First-principles data

cubic PbVO$_{3}$, using the BaVO$_{3}$ cell parameters; r2SCAN meta-GGA; average DOS within approximately ±0.2 eV of the Fermi level: 0.339 states/eV per atom; spin polarisation of the electronic states near the Fermi level: 99.99 %; largest atomic spin magnetic moment: 1.092 μB
VSn (P6/mmm, #191); r2SCAN meta-GGA; average DOS within approximately ±0.2 eV of the Fermi level: 0.752 states/eV per atom
Hf$_{2}$NbAl (Cmcm, #63), under uniaxial strain of -3% in the [001] direction, other dimensions fixed; TASK; average DOS within approximately ±0.2 eV of the Fermi level: 0.687 states/eV per atom
BaPdSb$_{2}$ (Cmcm, #63); HSE06 hybrid DFT (remark: doubtful); average DOS within approximately ±0.2 eV of the Fermi level: 0.285 states/eV per atom
Cu$_{4}$Ag$_{3}$Sn$_{3}$ (P3m1, #156), biaxially strained by -1.5% in the (0001) plane; MS-PBEl; average DOS within approximately ±0.2 eV of the Fermi level: 0.361 states/eV per atom
Pd$_{5}$AuBi$_{4}$ (Immm, #71); r2SCAN meta-GGA; average DOS within approximately ±0.2 eV of the Fermi level: 0.444 states/eV per atom
SrCoZnGa2 (P4/mmm); optB88-vdW+SOC; average DOS within approximately ±0.2 eV of the Fermi level: 0.735 states/eV per atom
In$_{5}$NAs$_{2}$Sb$_{2}$ (R3m, #160); DFT (PBEsol); average DOS within approximately ±0.2 eV of the Fermi level: 0.169 states/eV per atom
InAl3N3Sb (Cm); r²SCAN+SOC; average DOS within approximately ±0.2 eV of the Fermi level: 0.197 states/eV per atom
Na2ScTiSe4 (P2/m); PBEsol+U+SOC (remark: doubtful: the run may have ended in a false, metastable or unconverged electronic or spin state); average DOS within approximately ±0.2 eV of the Fermi level: 0.425 states/eV per atom
Y$_{2}$Re$_{2}$CSi$_{2}$ (C2/m, #12), under 6 GPa pressure; r2SCAN meta-GGA; average DOS within approximately ±0.2 eV of the Fermi level: 0.507 states/eV per atom
Cu$_{5}$Al$_{4}$ (I4/mmm, #139); mBEEF; average DOS within approximately ±0.2 eV of the Fermi level: 0.318 states/eV per atom
MgY$_{3}$Sn$_{2}$ (P4/mmm, #123), using the MgY$_{3}$Ga$_{2}$ cell parameters; r2SCAN meta-GGA; average DOS within approximately ±0.2 eV of the Fermi level: 0.486 states/eV per atom; elastic modulus C$_{11}$: 77.68 GPa; elastic modulus C$_{12}$: 94.76 GPa; elastic modulus C$_{13}$: 76.65 GPa; elastic modulus C$_{33}$: 105.9 GPa; elastic modulus C$_{44}$: 26.32 GPa
TiMo4Al (C2/m), +0.75% uniaxial strain along [001]; DFT-LDA; average DOS within approximately ±0.2 eV of the Fermi level: 0.828 states/eV per atom
In$_{3}$AlAs$_{4}$ (R-3m, #166); DFT-LDA (remark: doubtful); average DOS within approximately ±0.2 eV of the Fermi level: 0.518 states/eV per atom
Ru$_{2}$PdSi$_{2}$ (P4/mbm, #127); r2SCAN meta-GGA; average DOS within approximately ±0.2 eV of the Fermi level: 0.554 states/eV per atom
YWO$_{4}$ (Cmmm, #65), biaxially strained by +1.5% in the (010) plane; DFT-LDA; average DOS within approximately ±0.2 eV of the Fermi level: 0.416 states/eV per atom; total energy per atom referenced to zero strain: 9.487 meV/atom; average in-plane normal stress (+ tensile, − compressive): 8.000 GPa
Ru$_{2}$AlB$_{2}$ (Cmmm, #65); r2SCAN meta-GGA; average DOS within approximately ±0.2 eV of the Fermi level: 0.312 states/eV per atom
CdO (Pm-3m); DFT-LDA; average DOS within approximately ±0.2 eV of the Fermi level: 0.249 states/eV per atom; average electron speed at the Fermi level: 1.645 10⁵ m/s
Co$_{3}$Pt (I4/mmm, #139); AM05; average DOS within approximately ±0.2 eV of the Fermi level: 1.086 states/eV per atom; spin polarisation of the electronic states near the Fermi level: -73.78 %; largest atomic spin magnetic moment: 1.830 μB
WV4 (I4/m), +2% biaxial strain in the (001) plane; rev-vdW-DF2; average DOS within approximately ±0.2 eV of the Fermi level: 1.473 states/eV per atom
URhGa (P-62m, #189); DFT-LDA; average DOS within approximately ±0.2 eV of the Fermi level: 1.796 states/eV per atom; spin polarisation of the electronic states near the Fermi level: 52.58 %; largest atomic spin magnetic moment: 1.400 μB
WCu5 (Amm2); DFT (PBEsol); average DOS within approximately ±0.2 eV of the Fermi level: 0.548 states/eV per atom
Pd$_{8}$Al (I4/mmm, #139); BLYP (remark: doubtful); average DOS within approximately ±0.2 eV of the Fermi level: 1.030 states/eV per atom
AlB2-type TiB$_{2}$ (P6/mmm, #191), under uniaxial strain of +3.6% in the [11-20] direction, other dimensions fixed; DFT (PBEsol); average DOS within approximately ±0.2 eV of the Fermi level: 0.133 states/eV per atom; total energy per atom referenced to zero strain: 20.34 meV/atom; uniaxial stress (+ tensile, − compressive): 22.07 GPa
VNi$_{2}$Te$_{6}$ (C2/m, #12); r²SCAN+D3(BJ); average DOS within approximately ±0.2 eV of the Fermi level: 0.297 states/eV per atom; spin polarisation of the electronic states near the Fermi level: 22.64 %; largest atomic spin magnetic moment: 1.970 μB
PbAg$_{2}$AlSe$_{4}$ (I222, #23); r2SCAN meta-GGA; average DOS within approximately ±0.2 eV of the Fermi level: 0.304 states/eV per atom
SrCaP$_{4}$ (C2, #5); DFT (PBEsol); average DOS within approximately ±0.2 eV of the Fermi level: 0.242 states/eV per atom
Mo$_{4}$Ru$_{3}$Ni$_{3}$ (P3m1, #156); DFT (PBEsol); average DOS within approximately ±0.2 eV of the Fermi level: 1.234 states/eV per atom
Mg$_{2}$HfZrCo$_{2}$Ga$_{2}$ (P-4m2, #115), using the Mg$_{2}$HfZrRh$_{2}$Ga$_{2}$ cell parameters; GAM; average DOS within approximately ±0.2 eV of the Fermi level: 0.744 states/eV per atom; spin polarisation of the electronic states near the Fermi level: -43.51 %; largest atomic spin magnetic moment: 1.497 μB
MoNi$_{5}$Al$_{4}$ (P4/mmm, #123), biaxially strained by +1.5% in the (001) plane; HSE06 hybrid DFT; average DOS within approximately ±0.2 eV of the Fermi level: 0.370 states/eV per atom
YNi$_{4}$GaAl$_{2}$ (R-3m, #166); vdW-DF2; average DOS within approximately ±0.2 eV of the Fermi level: 0.486 states/eV per atom